HSE06 run on Fr4HgP2 (C2/m, #12) finished: a-axis lattice constant = 11.00 Å, b lattice parameter = 6.351 Å, c lattice constant = 10.25 Å, mass per unit volume = 5.733 g cm⁻³, avg. NN distance r_NN = 3.130 Å, average P nearest-neighbor distance = 2.401 Å
LDA run on Al4Si (I4/m, #87), (001) facet, 14.1 Å thick (remark: doubtful: it includes the strain energy of another functional's geometry) finished: E_surf = 1.0 J/m2
vdW-DF-cx run on Ru3OsTe4Se4 (C2/m, #12) (remark: doubtful: it includes the strain energy of another functional's geometry) finished: formation energy per atom = -0.1 eV per atom
r²SCAN run on TaNbW2Co12 (P3m1, #156), v_Co⁰ center (next to 8 Co, 2 Nb, 1 Ta and 1 W), vs. pure elements, 48 atoms/cell (remark: doubtful: the cells may be in different spin or electronic states, so their differences needn't come from the stated change) finished: defect formation energy = 0.3 eV